DFT results

| formula | case | method | remark | result |
|---|---|---|---|---|
| reactant complex of the gas-phase oxidative addition Cu(hfac) + HI → CuH(hfac)I | singlet; hfac: hexafluoroacetylacetonate | ωB97X-D3(BJ) | - | iodine–hydrogen distance for the bond that the reaction cleaves 1.61 Å; I-H Mayer bond order (bond broken by the reaction) 0.95; Cu–I separation for the bond created by the reaction 2.46 Å; copper-iodine bond order from Mayer analysis for the bond that the reaction forms 0.64; Cu–H separation for the bond created by the reaction 3.12 Å; copper-hydrogen bond order from Mayer analysis for the bond that the reaction forms 0.00 |
| the gas-phase oxidative addition Mo(C6H6)(CO)2 + HI → MoH(C6H6)I(CO)2 | - | ωB97X-D3(BJ) | the path may end in a higher isomer of the product | product I-H distance for the bond that was broken 4.15 Å; Mayer bond order of the broken I-H bond in the product 0.00; distance between the newly bonded Mo and I atoms in the product 2.77 Å; Mayer bond order of the new Mo-I bond in the product 0.97; distance between the newly bonded Mo and H atoms in the product 1.69 Å; Mayer bond order of the new Mo-H bond in the product 0.79 |
| oxidative addition of HI to Ir(C2H4)(acac) in the gas phase, giving IrH(C2H4)(acac)I | acac: acetylacetonate | ωB97X-D3(BJ) | - | product I-H distance for the bond that was broken 2.97 Å; Mayer bond order of the broken I-H bond in the product 0.04; distance between the newly bonded Ir and I atoms in the product 2.58 Å; Mayer bond order of the new Ir-I bond in the product 0.90; distance between the newly bonded Ir and H atoms in the product 1.52 Å; Mayer bond order of the new Ir-H bond in the product 0.95 |